Simulation summary

r2SCAN predicts that hexagonal ZrSbH (P6̄m2) has a states at Fermi level with spin-orbit coupling of 0.004 per eV per atom.
r2SCAN gives cubic CuFe₄Mo (F4̄3m) an electrons per atom (filled shells, Mo 4d) of 5.4, a band centre from the Fermi level (filled shells, Mo 4d) of -2.92 eV, an electrons per atom (filled shells, Fe 3d) of 6.8, a band centre from the Fermi level (filled shells, Fe 3d) of -2.64 eV, an electrons per atom (filled shells, Cu 3d) of 9.7 and a band centre from the Fermi level (filled shells, Cu 3d) of -3.10 eV.
r2SCAN+rVV10 predicts that monoclinic Sr₃Na₂Br₈ (C2/m) has a formation energy of -2.16 eV per atom.
r2SCAN predicts that Mg3Au2Ga (Immm) has a states at the Fermi level per eV per atom of its element (Au 5d) of 0.055, a states at the Fermi level per eV per atom of its element (Ga 4s) of 0.060 and a states at the Fermi level per eV per atom of its element (Ga 4p) of 0.64.
HSE06 gives triclinic C₁₄H₁₃NO₅ (P1̄) a calculated least direct gap of 3.67 eV and a calculated band gap with spin-orbit coupling of 3.65 eV.
r2SCAN+rVV10 gives gamma-palladous chloride (P2₁/c) a shear modulus of 13.6 GPa, a Young's modulus of 35.1 GPa, a Poisson ratio of 0.29, a density of 4.53 g/cm³, a hydrostatic bulk modulus of 21.8 GPa and a universal anisotropy index of 3.5. In experiments on PdCl2 (rhombic, Pnnm), the density is 4 g/cm³.
r2SCAN gives orthorhombic RhNiFeTa (Pmmm) an absorption of a small sphere in water (400 to 700 nm) of 7.4 μm²/μm³ and an absorption of a small sphere in water (700 to 1350 nm) of 2.7 μm²/μm³.
r2SCAN+rVV10 gives C6H6NNaO3S (P21/c) a bulk over shear modulus of 2.02, a longitudinal sound speed of 3.83 km/s, a transverse sound speed of 2.09 km/s, a mean sound speed of 2.33 km/s, a Debye temperature of 317 K and a minimum lattice thermal conductivity of 0.93 W/(m K).
r2SCAN+rVV10 gives ZnCN3H6I3 (P1) an electrons per atom (filled shells, H 1s) of 0.5, a band centre from the valence band top (filled shells, H 1s) of -8.53 eV, an electrons per atom (filled shells, I 5p) of 5.6 and a band centre from the valence band top (filled shells, I 5p) of -1.47 eV.
r2SCAN gives MnTiN2 (I41/amd) an interband ε2 (0.5 eV) of 45, an interband ε2 (0.75 eV) of 21, an interband ε2 (1 eV) of 19, an interband ε2 (1.25 eV) of 14, an interband ε2 (1.5 eV) of 10 and an interband ε2 (2 eV) of 6.5.
r2SCAN+rVV10 gives C10H7BrN2 (P21/c) a formation energy of 0.04 eV per atom.
r2SCAN gives rhombohedral Nb₃Ti₃Sb₂ (R32) an interband ε2 (3 eV) of 16 and an interband ε2 (5 eV) of 8.7.
r2SCAN+U gives monoclinic PaMnLiO₅ (C2/c) a sizes of spin moments (with spin-orbit coupling, Mn) of 2.59 μB and a net spin moment (with spin-orbit coupling) of 3.00 μB per formula unit.
r2SCAN predicts that La3Al2Si4 (C2/m) has a nearest neighbours (Si–Si) of 2.45 Å, a nearest neighbours (Al–Si) of 2.46 Å and a nearest neighbours (La–Si) of 3.01 Å.
r2SCAN gives Sc3Zr3TiN8 (R-3m) an electrons per atom (filled shells, N 2p) of 4.2 and a band centre from the Fermi level (filled shells, N 2p) of -3.68 eV.
r2SCAN+rVV10 gives cubic MgSr₃O (Pm3̄m) a bulk modulus of 35 GPa.
r2SCAN predicts that monoclinic YNd₂Rb₃O₆ (C2/m) has a distance to the next valence band of 0.00 eV.
r2SCAN+rVV10 gives CsHgHfTe3 (P-1) a volume of 36.4 Å³ per atom.
r2SCAN+U gives monoclinic MoYCa₂O₆ (P2₁/c) a mean Bader charge (Ca) of 1.60 e, a mean Bader charge (Y) of 2.20 e, a mean Bader charge (Mo) of 2.67 e and a mean Bader charge (O) of -1.35 e.
r2SCAN predicts that trigonal IrAlScO₆ (P3̄1c) has a distance to the next valence band of its spin of 0.00 eV.
r2SCAN+rVV10 predicts that CsCaSbI6 (P312) has an electrons per atom (filled shells, Cs 5p) of 6.0, a band centre from the valence band top (filled shells, Cs 5p) of -7.41 eV, an electrons per atom (filled shells, Sb 5s) of 2.0, a band centre from the valence band top (filled shells, Sb 5s) of -7.86 eV, an electrons per atom (filled shells, Sb 5p) of 2.4 and an electrons per atom (filled shells, I 5p) of 5.5.
r2SCAN predicts that PdAuS2 (R-3m) has an elastic constant (C11) of 88.1 GPa, an elastic constant (C12) of 55.4 GPa, an elastic constant (C13) of 85.0 GPa, an elastic constant (C33) of 281 GPa, an elastic constant (C44) of 6.1 GPa and an elastic constant (C14) of 8.0 GPa.
r2SCAN gives SrRhPdSn2 (P4/nmm) an interband ε2 (3 eV) of 7.0 and an interband ε2 (5 eV) of 6.7.
r2SCAN gives trigonal PuAg₂Ba₃O₉ (P3̄m1) a magnetic moment of 0.00 μB per atom.